First-principles data

## orthorhombic Rb2Mg5As4 (Cmcm), missing As atom (V_As), 8f site, fractional coordinates 0, 0.27, 0.1
r²SCAN+rVV10 with HSE06 band edges results
transition level above valence band (+2/+1): 0.41 eV
transition level below conduction band (+2/+1): 1.69 eV
transition level above valence band (+1/0): 1.75 eV
transition level below conduction band (+1/0): 0.36 eV

## Ni0.5Fe1.5B (I4/mcm), random alloy
r²SCAN results
energy of formation: -0.2 eV/atom

## Cs3AlTe3 (P21/c), (10-1) surface, ending in Te over Cs, Cs, Cs and Al, from the bulk band edges
r²SCAN+rVV10 results
ionization energy: 3.9 eV

## Ge-I, Sb-B pair (Sb_Ge–B_Ge)
HSE06 results
net spin moment (charge 0): 0 μB

## tetragonal ordered Cd0.5Zn0.5GeP2 (I-4), vanadium atom occupying a Zn lattice site, in the growth environment that most promotes this defect
r²SCAN with HSE06 band edges results
remark: further charges may be stable
formation energy with Fermi level in mid gap: 1.32 eV

## tetragonal BaO2 (I4/mmm), (001) surface, ending in O over Ba, from the bulk band edges
HSE06 results
electron affinity: 1.6 eV

## AgGaS0.208Se1.792 (I-42d), disordered solid solution
HSE06 results
calculated band gap with spin-orbit coupling: 1.44 eV
calculated gap bowing: 0.19 eV

## RbSbBrF3 (P-1), F vacancy, site 2i at 0.22 0.26 0.7
HSE06 results
transition level above valence band (+1/0): 2.68 eV
transition level below conduction band (+1/0): 2.10 eV
transition level above valence band (0/-1): 3.01 eV
transition level below conduction band (0/-1): 1.76 eV

## Li3PrSb2 (P-3m1), (0001) surface, ending in half a plane of Li over Li and Sb
r²SCAN results
outer atoms move out from slab middle (Li): -0.51 Å

## monoclinic Ca4SiN4 (P21/c), interstitial Si (Si_i)
r²SCAN with HSE06 band edges results
remark: further charges may be stable
unpaired electrons (charge +4): 0.00
unpaired electrons (charge +3): 1
unpaired electrons (charge +2): 0.00
unpaired electrons (charge +1): 1
unpaired electrons (charge -1): 1

## monoclinic Na2PdO3 (C2/m), (131)-oriented surface, terminated by O over Na2PdO
r²SCAN results
outer atoms move out from slab middle (O): -0.06 Å

## tetragonal Ta2RuPtSn2 (I-42d), missing Sn atom (V_Sn)
HSE06 results
transition level above valence band (-1/-2): 0.92 eV
transition level below conduction band (-1/-2): 0.53 eV
transition level above valence band (-2/-3): 1.22 eV
transition level below conduction band (-2/-3): 0.23 eV
transition level above valence band (-3/-4): 1.36 eV
transition level below conduction band (-3/-4): 0.09 eV